DFT results

| formula | space group | theory | states at the Fermi level [per eV per atom] |
|---|---|---|---|
| La2In3Sn | Pmm2 | r²SCAN | 0.42 |